First-principles data

Mg3 Se4 Zn1 [Amm2] by HSE06 (remark: doubtful: it includes the strain energy of another functional's geometry) => energy of mixing from MgSe and ZnSe in the P42/mnm structure 8.376 meV/atom